formula  space group  method  average formation energy E_f for a vacancy set [eV]
Hf₃Co₂Si₃  Cmcm, No. 63  r²SCAN  2.24
RbCoNiAl₉  P6̄m2, No. 187  r²SCAN  1.69
La₃Zn₂  I4/mmm, No. 139  r²SCAN  1.30
MnCo₇  Im3̄m, No. 229  r²SCAN  1.65
Ba₂PdAl  R3m, No. 160  r²SCAN+rVV10  0.91
Ni₂₅Si₉  P3̄, No. 147  r²SCAN  0.62
Mg₆Rh  Cmcm, No. 63  r²SCAN  0.97
SrAg9Zn2  I41/amd  PBEsol  0.91